Crystal	Symmetry	Case	Functional	Remark	Formation energy per atom [eV/atom]	experiment
HfAuMn	No. 107	-	PET-OMat-S (machine-learned potential)	not the ground state	-0.26	-
In5AlP4As2	P3m1	-	LDA	doubtful: it includes the strain energy of another functional's geometry	-0.25	-
Sc$_{2}$PdAuGa$_{4}$	No. 38	-	PBEsol	-	-0.72	-
CaO	No. 221	-	SevenNet-0 (machine-learned potential)	-	-2.51	CaO (Fm-3m): formation enthalpy = -635.09 kJ/mol
Cr$_{2}$InC	No. 160	-	RPA@PBEsol	doubtful: it includes the strain energy of another functional's geometry	0.00	-
ScPtCo$_{2}$	No. 123	-	PBEsol	doubtful: it relaxed to a cell whose proportions differ from the given one's by over 8%	-0.43	-
YCuPbS3	P21/m	-	MS2	doubtful: it includes the strain energy of another functional's geometry	-1.19	-
Pd$_{2}$AuNiSn$_{4}$	No. 164	-	LDA	doubtful: it includes the strain energy of another functional's geometry	-0.40	-
RuCo$_{8}$	No. 139	-	PBEsol	-	0.10	-
PbSnCdTe$_{3}$	No. 44	-	PBEsol	-	-0.29	-
Sn6SSe3Te2	P3m1	-	r²SCAN	-	-0.35	-
Pt4Ni5	C2/m	spins ferromagnetic	PBEsol	-	-0.06	-
YO$_{2}$	No. 12	-	PBEsol	-	-3.09	-
Mn$_{2}$TiS$_{4}$	No. 8	-	r²SCAN	-	-1.23	-
ScIr2In	Fm-3m	-	RPA@PBEsol	doubtful: it includes the strain energy of another functional's geometry	-0.70	-
CaFeAs$_{2}$O$_{6}$	No. 146	-	r²SCAN	-	-1.65	-
InGa$_{2}$NAs$_{2}$	No. 156	-	HSE06	doubtful: it includes the strain energy of another functional's geometry	-0.03	-
Ba$_{3}$Sr$_{3}$Pb$_{2}$SiGe$_{3}$	No. 5	-	PBEsol	-	-0.58	-
NpCr$_{2}$Ge$_{2}$	No. 139	-	r²SCAN	-	-0.20	-
Bi2In2Sb2S9	C2/m	-	HSE06+D3(BJ)	doubtful: it includes the strain energy of another functional's geometry	-0.50	-
Pb$_{3}$Cd$_{2}$Se$_{5}$	No. 166	-	r²SCAN	-	-0.66	-
PbBiTe$_{3}$	No. 162	-	rev-vdW-DF2	-	-0.05	-
HfSnPt$_{2}$S$_{8}$	No. 12	C2/m ordered phase, 33% dissimilar pairs	PBEsol	-	-0.70	-
HoBi2O4I	P4/mmm	-	r²SCAN	-	-2.16	-